Computed values

Task: estimate the r²SCAN result for InMg₂Zn (P4/mmm).
Answer: mean ε2 over 800–2500 nm (interband only, no Drude term) 21

Q: What does r²SCAN give for Ge₄La₂Rh₃Ru (P4̄m2)?
A: The 4d-projected electron count per Rh site in the occupied bands is 8.3, the DOS-weighted average of E − E_F over occupied Rh 4d states is -3.04 eV, the 4s-projected electron count per Ge site in the occupied bands is 1.3, the DOS-weighted average of E − E_F over occupied Ge 4s states is -9.36 eV, the 4p-projected electron count per Ge site in the occupied bands is 2.7 and the DOS-weighted average of E − E_F over occupied Ge 4p states is -3.56 eV.

Q: What does r²SCAN give for Mg2IrPt (Fm-3m)?
A: The elastic stiffness constant C11 is 216 GPa, the elastic stiffness constant C12 is 117 GPa and the elastic stiffness constant C44 is 103 GPa.

Q: What does r2SCAN+rVV10 shifted to the HSE06 gap give for RbAgSe4 (P212121)?
A: The theoretical absorption onset relative to the band gap is 0.04 eV, the photon energy at which the direct absorption coefficient reaches 10 μm⁻¹ is 2.18 eV, the 589 nm absorption coefficient due to k-conserving transitions is 3.9 per μm and the photovoltaic efficiency limit of a 0.5 μm film from direct optical transitions is 22.6 %.

Q: What does r2SCAN+rVV10 shifted to the HSE06 gap give for Cs2TlVSe4 (I-42m)?
A: The theoretical absorption onset relative to the band gap is 0.04 eV, the photon energy at which the direct absorption coefficient reaches 10 μm⁻¹ is 2.47 eV, the 589 nm absorption coefficient due to k-conserving transitions is 0.00 per μm and the photovoltaic efficiency limit of a 0.5 μm film from direct optical transitions is 13.4 %.

Q: What does r²SCAN give for CaNiCu2Ga4 (R-3m)?
A: The Bader partial charge averaged over Ca sites is 1.39 e, the Bader partial charge averaged over Ni sites is -0.35 e, the Bader partial charge averaged over Cu sites is -0.33 e and the Bader partial charge averaged over Ga sites is -0.10 e.

Q: What does r2SCAN+rVV10 give for KSrBiCl6 (P-31c)?
A: The 3p-projected electron count per K site in the occupied bands is 6.0, the K 3p-band center vs. VBM (occupied states) is -11.30 eV, the 6s-projected electron count per Bi site in the occupied bands is 2.0, the Bi 6s-band center vs. VBM (occupied states) is -8.51 eV, the 6p-projected electron count per Bi site in the occupied bands is 1.8 and the 3p-projected electron count per Cl site in the occupied bands is 5.6.

Q: What does r2SCAN+rVV10 give for C₁₅H₁₅N₃O₅Zn (P1̄)?
A: The formation energy relative to the convex hull is 171 meV/atom, the cohesive energy per atom is 4.98 eV atom⁻¹ and the crystal density is 1.77 g cm⁻³.

Q: What does r2SCAN+rVV10 give for CdCl₅Ga (C2/c)?
A: The electron effective mass m_e* at 4° from the (001) normal is 0.33 mₑ, the effective mass of electrons at an angle of 4° to the crystallographic a axis is 0.44 mₑ and the electron m* (∥ b) is 0.55 mₑ.

Task: estimate the r2SCAN+rVV10 result for Sr2ZrTe4 (Pbam).
Answer: pressure derivative of the band gap -72.0 meV/GPa, theoretical ∂E_g/∂(ln V) 2.72 eV, theoretical volume deformation potential of the minimum direct band gap 2.72 eV and bulk modulus −V(∂P/∂V) 37.7 GPa

Task: estimate the r²SCAN result for O₅Sc₂Ti (Pnma).
Answer: Bader partial charge averaged over Sc sites 2.12 e, Bader partial charge averaged over Ti sites 2.33 e and Bader partial charge averaged over O sites -1.31 e

Task: estimate the r²SCAN result for theta-NTa.
Answer: DOS at the Fermi level 0.027 per eV per atom

Q: What does r²SCAN give for Ca₂Mg₆Sn₃ (P6̄2m)?
A: The theoretical electronic band gap is 0.00 eV.

Q: What does r²SCAN give for Ca₃Mg₄ (P6₃/m)?
A: The Bader partial charge averaged over Ca sites is 1.16 e and the Bader partial charge averaged over Mg sites is -0.87 e.

Task: estimate the r²SCAN result for La5Rh2O12 (C2/m).
Answer: theoretical min. direct gap 0.29 eV

Task: estimate the r²SCAN result for YCo2In (Pmma).
Answer: magnetization M 0.00 Bohr magnetons per atom

Q: What does r2SCAN+rVV10 give for K₂PaSe₆Y₂ (C2/m)?
A: The nearest-neighbour Pa–Se distance is 2.87 angstrom, the nearest-neighbour Y–Se distance is 2.87 angstrom and the nearest-neighbour K–Se distance is 3.29 angstrom.

Q: What does r²SCAN give for ZrZnIn (Cmmm)?
A: The magnitude of e²qQ/h at the In site is 234 MHz and the highest nuclear quadrupole resonance frequency of indium is 36.2 MHz.

Q: What does r2SCAN+rVV10 give for BrCl₅PtTl₂ (I4mm)?
A: The mean atomic volume is 26.0 A^3/atom.

Q: What does r2SCAN + spin-orbit coupling give for Ag₆O₈SSi (I4₁/amd)?
A: The spin-orbit-induced spin splitting in the valence band is 0.00 meV, the valence-band spin-splitting strength α_v is 0.00 eV Å, the magnitude of the conduction-band spin splitting is 0.00 meV and the spin-splitting strength α in the conduction band is 0.00 eV Å.

Q: What does r2SCAN+U give for AlCoF₅ (C2/m)?
A: The 3d-projected electron count per Co site in the occupied bands is 7.1, the Co 3d-band center vs. VBM (occupied states) is -2.18 eV, the 3p-projected electron count per Al site in the occupied bands is 0.5, the Al 3p-band center vs. VBM (occupied states) is -5.39 eV, the 2p-projected electron count per F site in the occupied bands is 5.7 and the F 2p-band center vs. VBM (occupied states) is -3.90 eV.

Task: estimate the r²SCAN result for ZrSbH (P-6m2).
Answer: DOS at the Fermi level 0.003 per eV per atom

Task: estimate the r²SCAN result for Nb4VSi3 (I4/mcm).
Answer: bare plasma frequency ω_pl 2.52 eV, Fermi velocity v_F (rms) 3.09 ×10⁵ m/s, electrical resistivity times electron MFP 26.1 ×10⁻¹⁶ Ω m², minimum plasma frequency 2.51 eV, maximum plasma energy ħω_p 2.53 eV and electrical resistivity times electron mean free path (ρ·λ) for transport along the best axis 25.2 ×10⁻¹⁶ Ω m²

Q: What does HSE give for Cl₈Ga₂Mn₃ (C2/m)?
A: The theoretical electronic band gap is 4.37 eV.